Simulation summary

Compound & Symmetry & Case & Functional & Remark & Result & expt. \\
\hline
trigonal Ta$_{3}$Nb$_{2}$VN$_{6}$ & P321 & - & PBE & - & density of states N(E) averaged over approximately E$_{F}$ ± 0.4 eV 0.162 states/eV per atom & - \\
tetragonal GaAl$_{2}$P$_{3}$ & I$\bar{4}$m2 & (100) face, 3.9 Å film & PET-OMAD-S (machine-learned potential) & - & γ$_{surf}$ 0.81 J/m^2 & - \\
tetragonal MnO$_{2}$ & P4$_{2}$nm & neutral Mn vacancy, 36-atom cell, O-rich & PBEsol & doubtful & E$_{f}$ 2.10 eV & - \\
TaNbAsP & Cm & - & PET-OMAD-S (machine-learned potential) & - & incompressibility 177 GPa & - \\
MoReS3Se & Pm & - & PET-OMat-S (machine-learned potential) & doubtful: it includes the strain energy of another functional's geometry & formation energy per atom -0.55 eV atom⁻¹ & - \\
Au2Ag & - & (0001) film, about 14 Å thick ({111} on the underlying cubic axes), with Li for the outermost Au & PBEsol & - & density of states N(E) averaged over approximately E$_{F}$ ± 0.2 eV 0.365 states/eV per atom & - \\
tetragonal LaSbTe & P4/nmm & Bi-for-Sb substitution, 1 in 8 & PET-OMat-S (machine-learned potential) & - & substitution energy E$_{sub}$ 0.22 eV & - \\
rhombohedral Zr$_{2}$Ta$_{3}$ & R$\bar{3}$m & (0001) face, 14.6 Å film & EAM (force field) & - & γ$_{surf}$ 1.87 J/m^2 & - \\
monoclinic GaAl$_{5}$Sb$_{4}$As$_{2}$ & Pm & - & PET-MAD-S 1.6 (machine-learned potential) & - & incompressibility 55 GPa & - \\
rock-salt NaBr & Fm-3m & - & PBE & - & incompressibility 19 GPa & bulk modulus 19.9 GPa (rocksalt, 293 K) \\
GeSiO4 & Cmmm & (100) surface, 9.1 Å film & PBEsol & - & mean nearest-neighbour distance 1.772 Å; height difference between the highest and lowest nuclei in the film 8.579 Å; shortest nearest-neighbor distance 1.696 Å & - \\
CrBr3 & R-3 & sheet, 2 layers & r²SCAN & - & maximum site-projected spin moment 3.045 Bohr magnetons & - \\
tetragonal Ni$_{2}$Cu$_{3}$ & I4/mmm & (110) face, 3.5 Å film & MACE-MPA-0 (machine-learned potential) & - & γ$_{surf}$ 1.69 J/m^2 & - \\
monoclinic Pt$_{4}$Tl$_{2}$Bi$_{3}$I$_{3}$ & Cm & free-standing 2D crystal, 1 layer & r²SCAN+D3(BJ) & - & cleavage energy 0.44 J/m^2 & - \\
C15 ZrZn$_{2}$ & Fd$\bar{3}$m & - & AM05 & doubtful & density of states N(E) averaged over approximately E$_{F}$ ± 0.4 eV 0.943 states/eV per atom & - \\
rhombohedral ScGa$_{3}$O$_{6}$ & R3 & - & SevenNet-0 (machine-learned potential) & - & single-crystal elastic constant C44 64.02 GPa; Γ-point frequency of the computational cell's topmost phonon branch 639.8 cm⁻¹; Poisson's ratio (Hill) 0.331; longitudinal wave speed c$_{L}$ in a polycrystal 7.211 km s⁻¹; polycrystalline shear wave velocity 3.625 km s⁻¹; Debye temperature (elastic) 552.2 K & - \\